Compound  Space group  Case  Functional  Remark  V/N [Å^3/atom]
CrB-type yttrium monosilicide  -  under biaxial strain of +3% in the (100) plane  PBEsol  -  22
PbZr₂Ba₃O₉  P3̄m1, #164  under biaxial strain of -0.75% in the (0001) plane  r2SCAN  -  15
IrCo₃Sc₂  R3̄m, #166  -  r2SCAN  doubtful: a missing or small moment may come from starting with too little spin, or none  14
ZnSc₂SiO₆  R3, #146  -  LDA+U  -  10
Mo₂W₂NbC₅  P3m1, #156  -  PBEsol  -  10
Ag₂CuAu₃  C2/m, #12  uniaxial strain ∥ [010]: -1.5%  r2SCAN  -  16
CoNb₂  I4/mcm, #140  -  PET-OMat-S (machine-learned potential)  -  16
PtV₅  C2/m, #12  -  PBEsol  -  13
Ta2Rh3Au  Pm  -  HSE06  -  15
TiZrGeS₆  P3m1, #156  -  r2SCAN+D3(BJ)  -  20
Al₄N₃P  Pmm2, #25  -  PET-MAD-S 1.6 (machine-learned potential)  -  12
Cd2Si  Fm-3m  -  HISS  -  22